DFT results

Within PET-OMAD-S (machine-learned potential), Zn5CdSSe5 (Cm, #8) is found to have a shear modulus (VRH average) of 25.54 GPa, a Hill-averaged Young's modulus of 67.27 GPa, a ν (Hill average) of 0.317, a longitudinal sound speed in the polycrystalline material of 4.251 km s⁻¹, a polycrystalline transverse sound velocity of 2.200 km s⁻¹ and a θD from elastic constants of 258.9 K.
Within MACE-MPA-0 (machine-learned potential), Ba2SnPb3O6 (P1) is found to have a shear modulus (VRH average) of 14.64 GPa, a Hill-averaged Young's modulus of 37.60 GPa, a maximum zone-centre phonon frequency ω_max of the modelled cell of 488.6 1/cm, a ΔH_mix relative to BaSn2O3 (C2/c) and BaPb2O3 (C2/c) of -7.705 meV atom⁻¹, a ν (Hill average) of 0.285 and a longitudinal sound speed in the polycrystalline material of 2.693 km s⁻¹.
Within PBEsol, ordered Hg0.4Zn0.6Se0.2Te0.8 (R3m, #160) is found to have a shear modulus (VRH average) of 18.93 GPa, a Hill-averaged Young's modulus of 50.20 GPa, an elastic constant C11 of 76.70 GPa, an elastic constant C12 of 34.52 GPa, an elastic constant C13 of 31.26 GPa and an elastic constant C33 of 86.25 GPa.
Within PET-OMat-S (machine-learned potential), PdLa3Ba (Pm-3m, #221) is found to have a shear modulus (VRH average) of 10.72 GPa, a Hill-averaged Young's modulus of 28.88 GPa, an elastic constant C11 of 48.15 GPa, an elastic constant C12 of 23.12 GPa, an elastic constant C44 of 9.67 GPa and a ν (Hill average) of 0.347.
Within PET-OMat-S (machine-learned potential), HfZrCo2As2 (P-4m2) is found to have a shear modulus (VRH average) of 81.94 GPa, a Hill-averaged Young's modulus of 206.8 GPa, an elastic constant C11 of 253.1 GPa, an elastic constant C12 of 94.45 GPa, an elastic constant C13 of 86.97 GPa and an elastic constant C33 of 260.2 GPa.
Within PET-OMat-S (machine-learned potential), GaIrMn (I4mm, #107) (remark: not the ground state) is found to have a shear modulus (VRH average) of 87.91 GPa, a Hill-averaged Young's modulus of 232.9 GPa, an elastic constant C11 of 403.3 GPa, an elastic constant C12 of 90.67 GPa, an elastic constant C13 of 188.7 GPa and an elastic constant C33 of 257.7 GPa.
Cd2PbSSe2 (P3m1, #156) was studied in PBEsol, where its shear modulus (VRH average) equals 29.19 GPa, its Hill-averaged Young's modulus equals 76.65 GPa, its elastic constant C11 equals 104.8 GPa, its elastic constant C12 equals 48.51 GPa, its elastic constant C13 equals 52.01 GPa and its elastic constant C33 equals 100.5 GPa.
Within SevenNet-0+D3(BJ) (machine-learned potential), YNbO4 (F-43m) is found to have a shear modulus (VRH average) of 6.08 GPa, a Hill-averaged Young's modulus of 17.58 GPa, an elastic constant C11 of 59.39 GPa, an elastic constant C12 of 51.25 GPa, an elastic constant C44 of 7.95 GPa and a ν (Hill average) of 0.446.